DFT results

OH-terminated amorphous InGaZnO$_4$ (6.9 OH/nm²), reaction O-H* + O-Ta(NtBu)(NEt2)2* → (O)2Ta(NtBu)(NEt2)* + HNEt2 (later ligand exchange; following O-H* + Ta(NtBu)(NEt2)3 → O-Ta(NtBu)(NEt2)2* + HNEt2; the grafted Ta is bonded to two O of the surface), 1.16 nm² surface cell by rev-vdW-DF2//r2SCAN+rVV10 (remark: r2SCAN+rVV10 missed its lab check on barriers; a higher saddle may lie on the way; a lower path may exist; one patch of a glass that a learned potential made) → activation barrier 0.88 eV, reverse barrier (from the adsorbed products) 0.12 eV, overall barrier (largest rise from any state to a later one, desorption included) 1.14 eV
reaction of TiHCl$_3$ with H$_2$ to form TiH$_2$Cl$_2$ and HCl in the gas phase by PBE0-D3(BJ)//ωB97X-D3(BJ) (remark: the same calculation in ωB97M-V missed its lab check on transition metals' reaction enthalpies) → reaction enthalpy at 298 K 185.2 kJ/mol
free-standing ZrO$_2$ slab (parent phase: tetragonal P42/nmc, orientation: (112), cation layers: 8), indexed in a 3.6 × 3.6 × 5.2 Å basis, double-sided HF adsorption, 3 per side per 37 Å² cell by one-shot HSE06 on r2SCAN+rVV10 orbitals and geometries (remark: not checked against measurements; the bare film is only metastable; it may have no barrier to the lower form; sensitive to the arrangement of H; only metastable) → change in ionisation energy from the bare film (from the bulk band edge, mean of both faces) 0.89 eV
a-HfO$_2$/a-InGaZn$_4$O$_7$ stack, O atom (bonded to 3 Hf at 2.02 to 2.38 Å and 1 Zn at 2.04 Å; 1.4 Å from the defect's centre; 3.5 Å into the amorphous HfO2 from the interface) at an O vacancy (charge +2; 3.1 Å into the amorphous HfO2 from the interface) in a stack by HSE06 ΔSCF (remark: atoms' shifts narrowly missed their lab check; one small model of the interface; includes a wider rearrangement of the stack) → core-level O 1s binding-energy shift (relative to the mean line inside the amorphous HfO2 without the defect) 0.95 eV
(0001) surface of β-Si$_3$N$_4$ bearing 6.0 NH$_2$ and 6.0 NH per square nanometer, band of the N-H stretch of hydrogen-bonded NH2 bonded to Si (one mode per cell) at the reacting site after the step N-HfCl2(NH2)* + NH3 → N-HfCl(NH2)2* + HCl (earlier: HfCl4 binds at N-H and loses Cl as HCl, then NH3 replaces the grafted group's Cl with NH2, releasing HCl), cell area 1.5 nm² by PBEsol (remark: not checked against measurements; the product may have lower forms; rough, from few k-points) → infrared intensity (per cell, summed over both in-plane directions) 1500 km/mol
gas-phase oxidative addition Ru(cod)(CO)2 + SiH2Cl2 → Ru(SiH2Cl)(cod)Cl(CO)2, cod: 1,5-cyclooctadiene by transition-state theory with Eckart tunneling on PW6B95-D3(BJ)//ωB97X-D3(BJ) (remark: the same calculation in ωB97M-V missed its lab check on rates; overstated, as the saddle lies below the reactants; may be far slower at low pressure) → log10 of the rate constant in cm³ molecule⁻¹ s⁻¹ (100 °C, high-pressure limit) -15.2, log10 of the rate constant in cm³ molecule⁻¹ s⁻¹ (200 °C, high-pressure limit) -15.4, log10 of the rate constant in cm³ molecule⁻¹ s⁻¹ (300 °C, high-pressure limit) -15.6, log10 of the rate constant in cm³ molecule⁻¹ s⁻¹ (400 °C, high-pressure limit) -15.6
Zn/Ge co-doped rocksalt AlN with 4.17% Zn and 4.17% Ge on the cation sites, 0 GPa, Al$_{44}$Zn$_2$Ge$_2$N$_{48}$ quasirandom supercell, single configuration by PBEsol (remark: the same calculation in HSE06 missed its lab check) → theoretical band gap (counting any defect levels) 2.7 eV
hydroxyl-covered monoclinic HfO$_2$($\bar{1}$11) with OH densities of 2.3 nm⁻² (terminal) and 2.3 nm⁻² (bridging), C atom (bonded to 3 H and Al, and to Hf of the surface) of intact adsorbed AlMe2(OiPr), 0.76 nm⁻² coverage by r2SCAN ΔSCF on r2SCAN+rVV10 geometries (remark: not checked against measurements) → core-level C 1s binding-energy shift (relative to C bonded to 3 H and Al in gaseous AlMe2(OiPr), 1.95 Å from its heavy neighbour) -1.50 eV, initial-state part of the C 1s shift (relative to C bonded to 3 H and Al in gaseous AlMe2(OiPr), 1.95 Å from its heavy neighbour) -0.01 eV, final-state (screening) part of the C 1s shift (relative to C bonded to 3 H and Al in gaseous AlMe2(OiPr), 1.95 Å from its heavy neighbour) -1.49 eV